RPA@r2SCAN predicts that TaNb2SiC4 (P3m1) has an E_form of 0.06 eV/atom.